{"formula": "O in the fcc-Cu Σ9(111)/(-1-15)[1-10] asymmetric tilt GB", "case": "solute concentration at the boundary of 1 atom/1.00 nm²", "xc": "r²SCAN", "remark": "not checked against measurements", "free surface segregation energy of an interstitial solute relative to bulk Cu, solute left in place on cleaving (< 0 when bound) [eV]": -2.06}